Computed values

HSE06 on r2SCAN+rVV10 geometries gives TiO<sub>2</sub>:Bi,Ta (rutile, 1 Bi_Ti + 1 Ta_Ti in 8 f.u.) (lowest arrangement found, stress-free, space group Cm) (remark: not checked against measurements) a calculated band-gap energy of 2.6 eV.

HSE06 on r2SCAN+rVV10 geometries gives Zn-Si co-doped wurtzite AlN with 8.33% Zn and 8.33% Si on the cation sites ((0001) film at -3% biaxial strain, one quasi-random Al40Zn4Si4N48 cell, lowest unconstrained path found for polarization reversal in 48 formula units) (remark: not checked against measurements) a polarization reversal barrier of 92.9 meV per formula unit.

DD-RSH-CAM predicts that a vanadium substitutional on Ga in AsGa (remark: spin-orbit coupling matters here, and is left out; less sure for a partly filled d or f shell; this method missed its lab check) has an acceptor ionization energy (0/−1) of 1.17 eV and an E<sub>c</sub> − ε(0/−1) of 0.40 eV.

PBEsol gives antimony substituted for silicon at the (112)[1-10] symmetrical tilt grain boundary in C11b-structured MoSi<sub>2</sub> (one solute atom per 0.82 nm²) (remark: not checked against measurements) a Rice-Wang change in cleavage work per impurity atom (negative when embrittling), impurity at its minimum-energy site on either cleaved surface of -1.76 eV.